Simulation summary

* Al2B4N3P3 (C222, #21): HSE06 calculated widest gap near the Fermi level 1.038 eV, calculated gap between filled and empty levels 1.038 eV
* TiMo3S5Se3 (Cm, #8), Se_{S}⁰ (site 2 of 5), 24-site supercell: r²SCAN+D3(BJ) density of states within about 0.4 eV of the Fermi level 0.273 states/eV per atom
* Sn3Ge4 (R-3m, #166), Ga_{Ge} (site 2 of 4), substitution level 1/24: HSE06 density of states within about 0.4 eV of the Fermi level 0.109 states/eV per atom
* BaZnGa (P63/mmc), Cs substituting for Ba, 1 in 8: LDA density of states within about 0.4 eV of the Fermi level 0.838 states/eV per atom
* LaLu3Cr4C2Si4 (Amm2, #38): PBEsol density of states within about 0.4 eV of the Fermi level 0.817 states/eV per atom, energy of mixing from La2Cr2CSi2 and Lu2Cr2CSi2 in the I4/mmm structure 31.52 meV/atom
* InGa3Al3N7 (R3m, #160), Ga_{Al}⁰ (site 3 of 3), 42 atoms per supercell, pure elements as reference: r²SCAN+rVV10 (remark: doubtful: it includes the strain energy of another functional's geometry) formation energy 1.8 eV
* BaLaPd2Ga2 (P-3m1, #164): HSE06 density of states within about 0.2 eV of the Fermi level 0.569 states/eV per atom
* cesium selenide (Cs2Se), (010)-oriented film, ~10 Å thick: PBEsol calculated smallest direct gap 1.942 eV
* In8PAs3Sb4 (Pm, #6): HSE06 calculated gap between filled and empty levels 0.056 eV
* Ta3W3Mo (R3m, #160), Cr_{Mo}, substitution level 1/4: HSE06 substitution energy 1.8 eV
* Zr3InN2 (P63/mmc), O substituting for N, 1 in 12: PBEsol substitution energy -1.4 eV
* RuCuAl (F-43m, #216), Mo_{Ru}, Mo doping level: 25%: r²SCAN net spin moment of the cell 2 μB, largest spin moment on one atom 0.718 μB